Calculated properties

diamond cubic elemental silicon (Fd-3m), complex of a substitutional Sb dopant and a substitutional Au dopant, charge +1, spin 1/2, about Cs symmetry, nucleus: Si with 4 Si at 2.35 to 2.37 Å, 6.07 Å from the atom with the most spin, mean of 2 alike by DD-PBE0 on HSE06 geometries (remark: the ground state is unsure) => net spin on the atom (in its Voronoi cell) 0.033 electrons
diamond-cubic germanium (Fd-3m), H interstitial, at the measured lattice, charge 0, spin 1/2, about D3d symmetry, nucleus: Ge with 4 Ge at 2.43 to 2.45 Å, 5.92 Å from the atom with the most spin, mean of 6 alike by DD-PBE0 on HSE06 geometries (remark: this charge is never the stable one; probably depends on the cell's size) => net spin on the atom (in its Voronoi cell) 0.009 electrons
α-cristobalite SiO2(101) with 4.9 single silanols per nm², Br atom (bonded to In; accepting an H bond from O; one of 3 alike) of intact adsorbed InBr3, coverage 0.61 per nm² by PBEsol ΔSCF on r2SCAN+rVV10 geometries (remark: not checked against measurements) => core-level Br 3d5/2 binding-energy shift (relative to Br bonded to In in gaseous InBr3) -0.94 eV
the reaction H2O2* → OOH* + H* on Rh(111) precovered with 9.9 CO per nm², 1.01 nm² cell by RPBE//rev-vdW-DF2 (remark: the reactant is unbound in this method, so this means little) => activation barrier from the adsorbed reactant 1.21 eV
non-crystalline In-Ga oxide of metal composition In:Ga = 1:1, In atom (bonded to 5 O; to 6 O without the defect; 1.89 Å from the defect) at an O vacancy (charge 0; the missing O was bonded to 2 In and 2 Ga; nearest metals Ga at 1.3 Å, In at 1.9 Å, In at 2.2 Å, Ga at 2.6 Å and Ga at 3.6 Å) by LAK on r2SCAN geometries (remark: such values missed their lab check, which had only other elements; a learned potential made the glass) => quadrupole coupling C_Q of ¹¹⁵In 223 MHz
clean hexagonal La2O3(0001), F atom (in F4S; bonded to S; F-S 1.63 Å) of reacted SF6 (split into F4S (on La) and 2 × F (on La)), coverage 0.83 per nm² by r2SCAN ΔSCF on r2SCAN+rVV10 geometries (remark: its lab check passed, but had no case like this; other products may be lower; a little less sure, as it converged slowly) => core-level F 1s binding energy (from the vacuum level of the adsorbate-free surface, calibrated to one measured line) 691.71 eV
two-step molybdenum thermal ALD on a Mo(110) substrate with a MoO2Cl2–AlH3(N(CH3)3) pulse sequence, doses: 10 Pa for 2 s then 100 Pa for 10 s, with 5 s purges by a mean-field microkinetic model on RPBE//rev-vdW-DF2 (worse than guessing on published processes) (remark: this model missed its lab check; saturation is unsure, as dense layers rebuild the surface; the cycles deposit an excess of the co-reactant's metal, with solid Al2O3 favoured; the co-reactant alone keeps depositing its own metal) => net Mo growth per cycle (200 °C) 0.00 atoms/nm²
the aqueous equilibrium [Hf(OH)2(H2O)6]²⁺ + C7H6O3 ⇌ [Hf(C7H4O3)(H2O)6]²⁺ + 2 H2O, ligand, in any protonation state: salicylate by PBE0-D3(BJ)/SMD//B3LYP-D4 with no outer waters (remark: not checked against measurements, and ωB97M-V/SMD's mean absolute error on binding constants is 9.3 log units) => log10 of the equilibrium constant at 25 °C 5.3
CH3C(CH2)NH2 adsorbed on Al/Cu-terminated η2-CuAl(001) (axes b < c < a) by r2SCAN+rVV10//rev-vdW-DF2 (remark: the same calculation in rev-vdW-DF2 missed its lab check) => adsorption energy (negative if bound) -2.05 eV, formation energy (against CH4(g), NH3(g) and H2(g)) 1.59 eV
Ni(PF3)4* on Al-terminated Ni2Al3(10-11) by rev-vdW-DF2 => Ni-P bond length within the adsorbate 2.10 Å, longest F-P bond length within the adsorbate 1.59 Å
non-crystalline In-Ga oxide of metal composition In:Ga = 1:5, Ga atom (neighbours O at 1.84, 1.87 and 1.87 Å; H at 1.54 Å; nearest metal Ga at 3.13 Å; 1.54 Å from the defect) at an O vacancy holding two H (charge 0; as two H on metals; the missing O was bonded to 1 In and 2 Ga; nearest metals Ga at 2.0 Å, In at 2.0 Å, Ga at 2.4 Å, Ga at 3.0 Å and Ga at 3.2 Å) by DFT-r2SCAN (remark: not checked against measurements; a learned potential made the glass; with the core hole its sign may differ) => initial-state Ga 1s binding-energy shift (relative to its element's mean in the defect-free film) 0.23 eV, initial-state Ga 1s binding-energy shift (relative to the same atom without the defect) 0.01 eV
Pca2_1 HfO2 (001) slab in vacuum (6 cation layers), polar axis c, with 3 H2O taken up on each face per 26 Å² cell, faces named by its polarization as cut by r2SCAN+rVV10 (remark: not checked against measurements; the film left that phase as it relaxed, and what it became depends on the search) => excess energy per surface area (mean of both faces, relative to the crystal and free H2O at 0 K) -0.519 J/m², energy relative to the bulk monoclinic (P21/c) phase and free H2O at 0 K -96.6 meV per cation
H-covered InN(0001) with a 2×2 N-adatom reconstruction, reaction B(C2H5)3(g) + H* → B(C2H5)2* + C2H6(g) (exchange with a surface group; the molecule's C atom bonds to the surface group's H atom, and the rest of the molecule stays on the surface) at a surface N adatom, 1.30 nm² cell by RPBE//r2SCAN+rVV10 (remark: not checked against measurements) => adsorption energy before reaction (negative if bound) -0.02 eV, reaction energy (from the separated reactants to the separated products) -0.78 eV, reaction energy (from the separated reactants to the adsorbed products, before desorption) -0.60 eV, desorption energy of the gaseous product -0.18 eV
rock-salt ZnO doped with 16.7 at.% Ca (cation basis), stress-free, one quasi-random Zn40Ca8O48 cell by DFT (LDA) (remark: not checked against measurements) => lattice constant a 4.298 Å
inward diffusion of O at the Si-terminated ZrSi2(021) surface, axes c < a < b, the most weakly bound atom of an adsorbed layer of 9.8 O atoms/nm² (6 per cell), with the others left on the surface, from its most stable site up to 2.58 Å deep to that 2.58 to 5.16 Å deep by rev-vdW-DF2 + harmonic transition-state theory (remark: not checked against measurements; metastable, as a structure with a displaced host atom lies lower) => log10 of the rate constant in s⁻¹ (200 °C) -13.4, log10 of the rate constant in s⁻¹ (300 °C) -8.8, log10 of the rate constant in s⁻¹ (400 °C) -5.6
ferroelectric Pca2_1 Hf0.5Zr0.5O2(001) film sandwiched between O-terminated RuO2(100) electrodes under short-circuit conditions, 8 cation planes thick, ordered alloy, rutile RuO2 strained to fit the film, abrupt single-domain model, polarization counted from cubic fluorite, with 1/2 O removed and 1/2 F added for each outermost cation at its top interface, polarized toward the top interface, at the interface that the polarization points toward by r2SCAN+rVV10 (remark: not checked against measurements; an electrode reconstructed; the film reconstructed here) => areal density of contacts from the film's F to the electrode's Ru 2.5 per nm², shortest length of contacts from the film's F to the electrode's Ru 2.04 Å, mean length of contacts from the film's F to the electrode's Ru 2.09 Å, areal density of contacts from the film's Hf to the electrode's O 6.3 per nm², shortest length of contacts from the film's Hf to the electrode's O 2.07 Å, mean length of contacts from the film's Hf to the electrode's O 2.10 Å